Simulation summary

compound, space group, functional, remark, formation energy referenced to the I4/mcm phases of InGaS₂ and AgGaS₂ [meV atom⁻¹]
InAgGa₂S₄, I4/m, HSE06, doubtful: it includes the strain energy of another functional's geometry, 24.03
InAg3Ga4S8, P4/m, r²SCAN, doubtful: the cell and its end members may not have kept one structure, 25.9